Ga2Zr7N7 (P4/nmm)
functional: LDA
shear modulus μ: 116 GPa
elastic modulus: 291 GPa

Al2BeSbAsTe (P3m1)
functional: r2SCAN+rVV10
ΔEf: -0.38 eV atom⁻¹

Pt2Pd9Ge2Te4 (Fmm2)
functional: OFR2
ΔEf: -0.17 eV atom⁻¹

orthorhombic lead(II,IV) oxide (Pbam)
functional: PBEsol
ΔEf: -1.05 eV atom⁻¹
experimental value: Pb3O4 (red lead, P42/mbc): formation enthalpy -171.7 kcal/mol (298 K)

GaInPt2Pd2Na4 (P2/m), (001) slab
functional: RPBE
remark: on (001), C next to Na and Pt, O to Ga and Na
Ea(CO2(g) dissociative adsorption, RPBE): 0.63 eV
activation barrier Ea for CO2(ads) dissociation calculated with the RPBE functional: 1.63 eV
ETS for CO2 dissociation in RPBE: 0.63 eV
final-state energy EFS for CO2 dissociation (adjacent fragments, RPBE): 0.19 eV

chromium molybdenum oxide CrMoO4 (Cmmm)
functional: r2SCAN+U
atomic volume: 10.6 Å³/atom

NaAlC (P4/nmm)
functional: HSEsol
calculated smallest direct band-gap energy Eg,dir: 3.04 eV
volumetric mass density: 2.64 g/cm3
ΔE vs. competing phases: 234 meV per atom

Ru-Pd-Be compound RuPdBe2 (Pmma)
functional: PBEsol
atomic volume: 10.7 Å³/atom

anhydrous carnotite (VUKO6)
functional: r2SCAN
volumetric mass density: 4.92 g/cm3
ΔE vs. competing phases: -42 meV per atom
cohesive energy of the solid: 6.03 eV atom⁻¹

FeIrGaGe (F-43m), (110) surface, slab: large
functional: r2SCAN
fluorine adsorption energy calculated with the r²SCAN functional: -0.73 eV

Ca3AgSi3 (C2/m)
functional: r2SCAN
volumetric mass density: 3.28 g/cm3
ΔE vs. competing phases: -8 meV per atom
cohesive energy of the solid: 3.85 eV atom⁻¹
Fermi-level density of states: 0.21 per eV per atom

gadolinium aluminum oxide GdAl31O48 (P1)
functional: HSE06
calculated energy band gap: 7.09 eV